With r²SCAN+rVV10, we obtain for BiY6As2Te3 [C2/m] a shear modulus G of 42.9 GPa, a Young's modulus (Y) of 107 GPa, a negative ratio of transverse to axial strain of 0.24, a calculated density of 6.33 g/cm3, a bulk modulus of 69.2 GPa and a universal anisotropy index A^U of 0.99. Calculations on GaNiS2 [P-4m2] with r²SCAN yield a shear modulus G of 37.7 GPa, a Young's modulus (Y) of 99.2 GPa, a negative ratio of transverse to axial strain of 0.32, a calculated density of 4.46 g/cm3, a bulk modulus of 89.3 GPa and a universal anisotropy index A^U of 0.82. With r²SCAN, we obtain for Ag5MgLa4 [P4/mmm] a shear modulus G of 15.0 GPa, a Young's modulus (Y) of 41.3 GPa, a negative ratio of transverse to axial strain of 0.37, a calculated density of 7.18 g/cm3, a bulk modulus of 51.8 GPa and a universal anisotropy index A^U of 1.1. With r²SCAN, we obtain for In9Ag2Ca3 [Immm] a shear modulus G of 24.3 GPa, a Young's modulus (Y) of 62.9 GPa, a negative ratio of transverse to axial strain of 0.29, a calculated density of 6.51 g/cm3, a bulk modulus of 50.5 GPa and a universal anisotropy index A^U of 0.61.